Calculated properties

We ran PBEsol ΔSCF on r²SCAN+rVV10 geometries on a C atom (in C2H5S; bonded to 2 H, C and S) of the adsorbed product of the step OH* + EtSH → SEt* + H2O on (010) β-Ga2O3 hydroxylated to 5.8 bridging and 5.8 terminal OH/nm² (coverage 0.73 × 10¹⁴ cm⁻²) (remark: not checked against measurements; the product may have lower forms) and found that its core-level C 1s binding-energy shift (relative to C bonded to 2 H, C and S in gaseous EtSH) is -1.43 eV.
When a C atom (in C16H41HfN4; bonded to 3 H and C; C-C 1.52 Å) of reacted Hf(NEt2)4 (turned into C16H41HfN4 (with H from the slab, on O)) on amorphous SiO2 with 4.1 OH per nm² (coverage 0.34 per nm²) is calculated with PBEsol ΔSCF on r²SCAN+rVV10 geometries (remark: not checked against measurements; one small patch, and a learned potential made the glass; the surface is metastable, as it has a lower form; other products may be lower), the core-level C 1s binding-energy shift (relative to C bonded to 3 H and C in gaseous Hf(NEt2)4) is -0.80 eV.
We ran r²SCAN ΔSCF on r²SCAN+rVV10 geometries on a C atom (bonded to 3 H and C) of intact adsorbed BuOH on half-monolayer (2×1) phase of O in triply coordinated sites on Mo(110) (coverage 0.89 × 10¹⁴ cm⁻²) (remark: not checked against measurements; the hole is probably overscreened in this small cell) and found that its core-level C 1s binding-energy shift (relative to C bonded to 3 H and C in gaseous BuOH, after adding the adsorbate-free surface's work function) is -0.30 eV and its final-state (screening) part of the C 1s shift (relative to C bonded to 3 H and C in gaseous BuOH, after adding the adsorbate-free surface's work function) is -1.25 eV.
We ran HSE06 ΔSCF on r²SCAN+rVV10 geometries on a C atom (bonded to H, N and C; one of 2 alike) of intact adsorbed pyridine on monoclinic ZrO2(-111) hydroxylated to 4.5 bridged OH groups/nm² (coverage 0.75 × 10¹⁴ cm⁻²) (remark: not checked against measurements) and found that its core-level C 1s binding-energy shift (relative to C bonded to H, N and C in gaseous pyridine) is -0.58 eV.